SevenNet-0 (machine-learned potential) gives HfW₄Si₃C₈ (P3m1) (biaxially strained by +1.5% in the (0001) plane) (remark: doubtful: it relaxed to a cell whose proportions differ from the given one's by over 8%) a volume of 11.4 A^3/atom.
PET-OMat-S (machine-learned potential) gives Y2Ru3Li (R-3m) a formation enthalpy of -0.19 eV atom⁻¹.
PBEsol+SOC predicts that Mg₄Pd₃Au (R3̄m) has a density of states within about 0.2 eV of the Fermi energy of 0.346 states/eV per atom.
MACE-MPA-0 (machine-learned potential) predicts that Mg6Ni8ZnCd (Cmmm) (remark: doubtful: it relaxed to a cell whose proportions differ from the given one's by over 8%) has a formation enthalpy of -0.14 eV atom⁻¹.
rVV10 gives SnGeSeTe (R3m) a formation enthalpy of -0.27 eV atom⁻¹.
r2SCAN predicts that Na4HgP2 (R-3m) (+1.5% uniaxial strain along [0001]) has a calculated Eg (direct) of 1.368 eV.
r2SCAN predicts that Ag4Au5Zn (P2/m) (+0.5% uniaxial strain along [100]) has a maximum first-shell bond length around silver of 3.133 angstrom.
GAM gives MgAg6Al (P4/mmm) a volume of 18.4 A^3/atom.
HSE06 gives Zr₂NbRh₂ (Immm) a calculated band gap of 0.00 eV.
LDA gives TaCl₃Br (C2/m) a G_VRH of 11.70 GPa, a Young's modulus (Voigt–Reuss–Hill average) of 30.60 GPa and an isotropic Poisson ratio (VRH) of 0.307.
PBEsol gives MgHg₂Zn₃Te₆ (P3m1) (biaxially strained by -3.6% in the (101̄0) plane) (remark: doubtful: the gap is so narrow that the bands may be inverted) an orientationally averaged effective hole mass (harmonic average) of 0.126 m_e.
HSE06 predicts that Mg₂SnSe₄ (Fd3̄m) (biaxially strained by +1.6% in the (001) plane) has a calculated band gap of 0.46 eV.
PBEsol gives GaScO₃ (Cmcm) (in the GaAlO₃ lattice) a calculated Eg (direct) of 3.359 eV.
BLYP predicts that Mg6GeO8 (Fm-3m) (+1.6% biaxial strain in the (001) plane, other dimensions held) (remark: doubtful) has an orientationally averaged effective hole mass (harmonic average) of 2.663 m_e.
EAM (force field) predicts that Ta₈Ni₃Pt (Ibam) has a G_VRH of 54.32 GPa, a Young's modulus (Voigt–Reuss–Hill average) of 147.3 GPa, an ω_max(Γ) of the simulation cell of 283.9 1/cm, an energy per atom referenced to the P422 atomic arrangement of -0.253 meV atom⁻¹, an isotropic Poisson ratio (VRH) of 0.356 and a polycrystalline longitudinal sound velocity of 3.926 km/s.
HSE06+D3(BJ) gives Zr3S4Te2 (P-3m1) a density of states within about 0.2 eV of the Fermi energy of 0.115 states/eV per atom.
r2SCAN predicts that zinc-blende HgSe (F4̄3m) has a relative energy vs. the P63/mmc polymorph of -106.2 meV atom⁻¹.
PET-OMAD-S (machine-learned potential) predicts that Sc₃Cu₂Zn (P4/mmm) has a volume of 17.0 A^3/atom.
rVV10 predicts that AlBi₂Se₄ (R3̄m) has a density of states within about 0.2 eV of the Fermi energy of 0.412 states/eV per atom.
PET-OMat-S (machine-learned potential) gives ZrMoCN (P3m1) a formation enthalpy of -0.42 eV atom⁻¹.
PBEsol gives AuAlSe₂ (R3̄m) a volume of 22.6 A^3/atom.
PBEsol gives W₄Ru₂CoCu (Amm2) (under uniaxial strain of +2% in the [001] direction) a density of states within about 0.2 eV of the Fermi energy of 0.738 states/eV per atom and a σ (uniaxial, tension positive) of 5.454 GPa.
PBEsol+D3 gives C₆H₆N₂O₂ (Pna2₁) a calculated Eg (direct) of 2.670 eV.
r2SCAN predicts that Ba2PtPdGe4 (Amm2) has a density of states within about 0.2 eV of the Fermi energy of 0.341 states/eV per atom.